Calculated properties

Calculations on N on O's site near the interface of amorphous Al2O3 on amorphous InGaZn4O7 (2.2 Å into the amorphous InGaZn4O7 from interface 1, at a site bonded to 4 Zn) with HSE06 hybrid DFT (remark: one site in one model; a metastable level; includes a wider rearrangement of the stack; not converged with the cell's size; this method missed its lab check; includes rebonding) yield a vertical transition level relative to the a-InGaZn4O7 valence band maximum, q = +2 → +3 of -0.18 eV, a lattice relaxation energy following the vertical +2 → +3 transition of 1.40 eV and a configuration-coordinate difference ΔQ between the +3 and +2 charge states of 23.8 amu^½ Å. With HSE06 hybrid DFT, we obtain for In_i near the a-HfO2/a-InGaZn4O7 interface (2.7 Å into the amorphous HfO2 from interface 1, bonded to 5 O at charge +3, bonded to 2 Hf + 3 O at charge +1) (remark: one site in one model; one charge is only metastable; not converged with the cell's size; this method missed its lab check; includes rebonding) a vertical transition level relative to the a-InGaZn4O7 valence band maximum, q = +2 → +3 of 1.67 eV, a lattice relaxation energy following the vertical +2 → +3 transition of 2.99 eV and a configuration-coordinate difference ΔQ between the +3 and +2 charge states of 25.5 amu^½ Å.